Computed values

compound  symmetry  case  functional  result
NbC  Fm-3m  Be migration by the interstitial mechanism  r²SCAN  Q_B(Be, TS) from Bader charge analysis 1.56 e; local magnetic moment on Be in the transition state 0 Bohr magnetons; relaxation volume at the saddle point 10.5 Å3; minimum Be-C distance at the transition state 1.62 angstrom; minimum Be-Nb distance at the transition state 2.05 angstrom
zinc-blende GaAs  F-43m  Be on Ga's site next to Si on Ga's site, charge 0, atom: Be with 4 As at 2.28 to 2.34 Å, part of the defect  r²SCAN  ground-state partial charge on beryllium from Bader analysis 1.54 e
gallium mononitride (GaN)  -  Cd_Ga–Beᵢ pair, charge +1, atom: Be with 3 N at 1.60 to 1.67 Å and 5 Ga at 2.22 to 2.55 Å, part of the defect  r²SCAN  ground-state partial charge on beryllium from Bader analysis 1.67 e